First-principles data

Q: What does PBEsol on HSE06 geometries give for a pair made of Lu replacing Hf and Sn replacing Hf in monoclinic HfO2 in P2_1/c (q = 0, S = 1/2, approximately C1 symmetry)?
A: The total spin population on the Hf atoms is -0.02 electrons, the total spin population on the Lu atoms is 0.02 electrons, the total spin population on the O atoms is 1.00 electrons and the total spin population on the Sn atoms is 0.00 electrons.